Calculated properties

## vitreous Y₂Si₂O₇, one He atom, at one cell's bottleneck, in a ring of 2 Y, 2 Si and 4 O atoms, centred 1.42 Å from the nearest atom of the undisturbed glass, closest contact He to O 2.04 Å
r²SCAN on r²SCAN+rVV10 geometries results
remark: not checked against measurements; a learned potential made the glass; bonds of the glass change
permeation activation energy EP (maximum along the most favorable pathway through the glass, measured from the free gas): 1.44 eV
diffusion barrier (highest point on the lowest-barrier path through the glass, relative to the lowest-energy site): 1.35 eV

## vitreous TiSi₂O₆, one Xe atom, at one cell's bottleneck, in a ring of 2 Ti, 5 Si and 7 O atoms, centred 1.53 Å from the nearest atom of the undisturbed glass, closest contact Xe to Ti 2.74 Å
r²SCAN on r²SCAN+rVV10 geometries results
remark: not checked against measurements; a learned potential made the glass; bonds of the glass change
permeation activation energy EP (maximum along the most favorable pathway through the glass, measured from the free gas): 3.02 eV
diffusion barrier (highest point on the lowest-barrier path through the glass, relative to the lowest-energy site): 2.95 eV